First-principles data

gas-phase reaction Lu(OEt)3 → Lu(OH)(OEt)2 + C2H4 / transition-state theory on ωB97M(2)//PBE0-D3(BJ) (remark: not checked against measurements) / log10 of the high-pressure-limit rate constant in s⁻¹ at 200 °C -17.6 / log10 of the high-pressure-limit rate constant in s⁻¹ at 300 °C -12.1 / log10 of the high-pressure-limit rate constant in s⁻¹ at 400 °C -8.3
delta-Pd2Al3 [P-3m1], r2SCAN structure / r2SCAN + Boltzmann transport with a constant mean free path (remark: not checked against measurements) / [ρ(B) − ρ(0)]/ρ(0) (orbital, B ⊥ J, mean of three axes, Bλ = 100 T nm) 0.87 % / [ρ(B) − ρ(0)]/ρ(0) (orbital, B ⊥ J, mean of three axes, Bλ = 1000 T nm) 26 % / orbital Δρ/ρ (B ∥ I, three-axis average, Bℓ = 100 T nm) 0.36 % / orbital Δρ/ρ (B ∥ I, three-axis average, Bℓ = 1000 T nm) 7.2 %
the antiphase boundary on (0 0 1) with displacement vector 1/2[1 0 0] in fluorite PtAl2 / r2SCAN + Landauer transport (remark: this method missed its lab check on pure metals' clean boundaries) / AR 0.499 fΩ m² / ⟨R⟩, average electron reflection probability 31.6 % / Landauer G/A 0.6332 ×10¹⁵ S/m²
wurtzite InN, F_N / r2SCAN with HSE06 band edges (remark: a further charge may be stable; this method missed its lab check) / most positive stable charge 2 e / lowest stable charge state 0.00 e
aqueous conversion of [Ta(O2)2(OH)3]²⁻ (distorted pentagonal bipyramidal, singlet, ligand bound by 4 O) to [Ta(HO2)(O2)(OH)4]²⁻ (pentagonal bipyramidal, singlet, ligand bound by 3 O, protonated at O), balanced by liquid water; ligand, in any protonation state: peroxide / PBE0-D3(BJ)/SMD//B3LYP-D4 with no outer waters (remark: not checked against measurements) / standard Gibbs energy change at 25 °C 21.7 kJ/mol
4H-SiC, Pt_i, spin state with total moment 0 μB for defect charge +2 and 1 μB for defect charge +1 / DD-r2SCAN (remark: other motions may carry the capture; such barriers missed their lab check, and real ones can be far lower) / ΔE_b for e⁻ capture (Marcus), initial charge state +2 2.10 eV
amorphous HfO2 with 6.7 OH per nm², (cyclopentadienyl)trimethoxohafnium adsorbed on a full inhibitor layer of bis(dimethylamino)dimethylsilane (bound by SiMe2(NMe2)2 + H* → SiC4H12N* + C2H7N; 1.7 per nm²), less one molecule per cell,, 1.19 nm² cell / transition-state theory on ωB97M-V//r2SCAN+rVV10 (remark: not checked against measurements; one patch of a glass that a learned potential made; with estimated vibrations) / activation energy of non-dissociative desorption at 250 °C (Arrhenius) 2.18 eV / log10 of the rate constant for non-dissociative desorption in s⁻¹ at 150 °C -1.8 / log10 of the rate constant for non-dissociative desorption in s⁻¹ at 250 °C 3.2 / log10 of the rate constant for non-dissociative desorption in s⁻¹ at 350 °C 6.5
Ru [P63/mmc, #194], freestanding 1.71 nm thick membrane with (0001) surface orientation, made, 8 atomic planes, ordered array of 7.9 N adatoms per nm² on the upper surface, at 300 K, current flow in the [1-100] direction / r²SCAN (remark: not checked against measurements) / Sharvin conductance per unit width 28.4 G₀/nm / ballistic conductance per unit area 1.29 ×10¹⁵ S/m² / Sharvin conductance per unit area relative to the bulk value 0.917 / σ/σ_bulk in the constant relaxation time approximation with τ = τ_bulk 0.644 / ballistic conductance normalized to the clean-film value in the same crystallographic direction 0.862
SiH4 adsorbed on Si-terminated MnP-type RhSi(011) (axes b < a < c) / detailed balance with unit sticking on rev-vdW-DF2 (remark: this method missed its lab check on binding energies) / log₁₀ of the desorption rate coefficient in s⁻¹ at 200 °C 11.1 / log₁₀ of the desorption rate coefficient in s⁻¹ at 300 °C 11.7 / log₁₀ of the desorption rate coefficient in s⁻¹ at 400 °C 12.1
aqueous cleavage of the Ge-Si bond of GeH-Si at a corner of a ten-atom cage cut from silicon and capped with H, as on a (111) face, with Si elsewhere (a cluster model of SiGe) by water, extra explicit H2O: 3, medium: pure water, mechanism: direct with no adduct / ωB97M-V/C-PCM//B3LYP-D4 (remark: this method missed its lab check; ωB97M-V's barriers for Ge and SiGe are far above those from measured etch rates) / Δ‡G at 25 °C (greatest increase from the reactants or any preceding local minimum) 203.0 kJ/mol / log10 of the Eyring rate constant per bond (s⁻¹) in pure water at 25 °C -22.8
hydrogen-passivated (2×1) reconstruction of the germanium (001) surface, outside the reaction site, reaction SiH2Cl2(g) → SiH2Cl* + Cl* (dissociative adsorption) at the two atoms of one dimer (bare Ge and bare Ge), A = 2.56 nm² per surface cell / transition-state theory on r2SCAN+rVV10 (remark: this method missed its lab check on barriers) / lg(r/s⁻¹) per free surface site, gas → TS, 1 Torr, 300 °C 1.5 / lg(r/s⁻¹) per free surface site, gas → TS, 1 Torr, 400 °C 1.5 / lg(r/s⁻¹) per free surface site, gas → TS, 1 Torr, 500 °C 1.5 / log10(k/s⁻¹) from the adsorbed state at 300 °C 9.0 / log10(k/s⁻¹) from the adsorbed state at 400 °C 9.4 / log10(k/s⁻¹) from the adsorbed state at 500 °C 9.7
amorphous form of Ga2O3, O atom (bonded to 4 Ga; to 3 Ga without the defect; 3.91 Å from the defect) at an O vacancy holding one H (charge +1; as H on metal; the missing O was bonded to 3 Ga; nearest metals Ga at 1.7 Å, Ga at 2.0 Å, Ga at 2.0 Å, Ga at 2.9 Å and Ga at 3.1 Å) / r²SCAN (remark: such values missed their lab check; a learned potential made the glass) / ¹⁷O NMR quadrupolar coupling parameter C_Q -3.23 MHz / quadrupolar asymmetry 0.56
aqueous Ge-O scission with H2SO4 as the etching species (Ge(OH)3-OGe(OH)3 cluster for GeO2), extra explicit H2O: 3, etchant: 1 mol/L, preassociated, mechanism: associative, path: alternative to lowest found / ωB97M-V/C-PCM//B3LYP-D4 (remark: this method missed its lab check) / Δ‡G at 25 °C (greatest increase from the reactants or any preceding local minimum) 30.7 kJ/mol
wurtzite ZnO with Mg on 16.7% of the cation sites, (0001) film at -2% biaxial strain, one quasi-random Zn40Mg8O48 cell, single domain / r²SCAN (remark: not checked against measurements) / 33 component of the piezoelectric stress tensor e 1.06 C/m2 / 31 component of the piezoelectric stress tensor e -0.75 C/m2 / 15 component of the piezoelectric stress tensor e -0.57 C/m2 / thin-film piezoelectric stress constant e31,f (clamped) -1.25 C/m2
amorphous ternary oxide containing gallium and zinc in a mole ratio of 1 to 1, nearest metal to an H on metal at interstitial H (charge -1) / LAK on r2SCAN geometries (remark: such values missed their lab check; a learned potential made the glass; some sites include a lasting rearrangement of the glass; most sites probably have a lower form) / average absolute value of e²qQ/h (C_Q) for ⁶⁷Zn at 6 such sites occupied by zinc 26.5 MHz / smallest absolute ⁶⁷Zn NQCC (C_Q) of 6 sites with Zn in that position 19.3 MHz / maximum magnitude of the ⁶⁷Zn quadrupolar coupling constant C_Q over 6 sites where that atom is Zn 34.2 MHz / 1σ spread in the magnitude of C_Q(⁶⁷Zn) across 6 Zn sites 5.1 MHz
gaseous Zn(OEt), name: ethoxozinc / ωB97M-V without VV10//ωB97X-D3(BJ) (remark: not checked against measurements) / static electronic polarizability (α_xx + α_yy + α_zz)/3 9.75 Å3
ceria (CeO2), Si_i / HSE06 (remark: a lower state may be missing; this method missed its lab check on levels) / FWHM at 300 K of the luminescence from hole capture by a centre of charge +3 0.64 eV
BH2 adsorbed on Co(0001) / r2SCAN+rVV10//rev-vdW-DF2 (remark: the same calculation in rev-vdW-DF2 missed its lab check) / formation energy w.r.t. BH3(g) + H2(g) -1.65 eV
diamond cubic Si, In_Si-Va_Si complex, charge -2, spin 1/2, about C2h symmetry, nucleus: Si with 4 Si at 2.36 to 2.38 Å, 3.94 Å from the atom with the most spin, mean of 4 alike / PBEsol on HSE06 geometries (remark: the isotropic part lacks core polarization) / ²⁹Si isotropic hyperfine coupling constant -8.92 MHz / anisotropic ²⁹Si hyperfine constant b (A∥ = a + 2b) -1.08 MHz
H transfer from adsorbed SiH2N(CH3)2 to the Ni/Si-terminated NiSi(010) surface (unit cell with b < a < c) to give SiHN(CH3)2* and H* / optB88-vdW//rev-vdW-DF2 (remark: the same calculation in rev-vdW-DF2 missed its lab check) / activation energy from the adsorbed reactant 0.18 eV
aqueous-phase transformation of octahedral [Zn(OH)(H2O)5]⁺ (S = 0) into trigonal bipyramidal [Zn(OH)(H2O)4]⁺ (S = 0), reaction balanced with liquid water / ωB97M-V/SMD//B3LYP-D4 with no outer waters (remark: not checked against measurements) / standard Gibbs energy change at 25 °C -2.3 kJ/mol
N2 adsorbed on CoSi2(110) exposing both Co and Si atoms / optB88-vdW//rev-vdW-DF2 (remark: the same calculation in rev-vdW-DF2 missed its lab check) / E_ad (negative = bound) -0.68 eV / formation energy w.r.t. NH3(g) + H2(g) 0.86 eV
2H-WSe2, S_Se / HSE06 / single stable charge state of the dopant 0.00 e
bare Cu(111) surface, intact adsorbed ZrBr4, θ = 1.14 nm⁻² / r2SCAN on r2SCAN+rVV10 geometries / Φ_(surface+adsorbate) 4.73 eV
SiOH* on mixed Ru/Si-terminated RuSi(110) (CsCl structure) / rev-vdW-DF2 (remark: this method missed its lab check) / formation energy E_f with respect to gaseous H2O, SiH4 and H2 -1.56 eV
cyclo[C(CO)CHCHCHCH]* → cyclo[CCHCHCHCH]* + CO* on the Rh(211) surface / RPBE//rev-vdW-DF2 (remark: not checked against measurements) / reaction energy for separately adsorbed reactants and products -0.57 eV
amorphous form of InGaZnO4, O atom (bonded to 1 In, 1 Ga and 2 Zn; 3.75 Å from the defect) at an O vacancy (charge 0; the missing O was bonded to 3 In and 1 Ga; nearest metals In at 1.9 Å, In at 2.0 Å, In at 2.5 Å, Ga at 2.5 Å and Ga at 2.9 Å) / r²SCAN (remark: not checked against measurements; a learned potential made the glass; with the core hole its sign may differ) / O 1s binding energy shift without final-state effects, relative to the O average in the defect-free film -0.16 eV / initial-state contribution to the O 1s binding energy shift, referenced to the same atom with no defect present 0.06 eV
gas-phase electron–HOF collision process yielding the OF⁺ fragment ion, a neutral H atom and 2 free electrons / r2SCAN-D4//ωB97X-D3(BJ) (remark: not checked against measurements) / thermodynamic threshold energy at 0 K 16.50 eV
reactant complex (RC) for the ligand-exchange reaction SnCl2 + Al(CH3)3 → Sn(CH3)Cl + Al(CH3)2Cl in the gas phase, singlet spin state / ωB97X-D3(BJ) / entropy minus the summed entropies of the isolated reactants, all at 1 bar and 298 K -152.5 J/(mol K) / bond length d_Sn–Al of the additional bond between the two reacting species 2.85 angstrom / Mayer bond index of the additional Sn–Al bond joining the two reactants 0.29 / sum of Hirshfeld charges on the atoms of the first reactant -0.03 e
wurtzite Al0.75Sc0.25N with Ca on 6.25% of the cation sites and compensating vacancies on 2.08% of the N sites, stress-free, one quasi-random Al33Sc12Ca3N47 cell / LDA / ε_⊥^S (static, E ⊥ c) 10.20 / static dielectric constant parallel to c at constant strain, ε_∥^S 14.81
zincblende GaP, Zn_Ga, defect charge of -1 / HSE06 / shortest Zn–P distance around Zn (×4) 2.36 angstrom / Zn–P stretching force constant for the 4 nearest P neighbors 5.0 eV/Å²
lanthanum zirconium antimonide La3ZrSb5 [P63/mcm, #193], structure optimized with r2SCAN / LAK (remark: without dispersion, so weakly bound layers or chains may lie too far apart) / v_F (Fermi-surface average) 6.78 ×10⁵ m/s